{"formula": "N on Se's site beside a vacancy of Se across the layer in free-standing monolayer 2H-MoSe2", "xc": "r2SCAN+rVV10", "ground-state charge for electron chemical potential at midgap [e]": 0.00}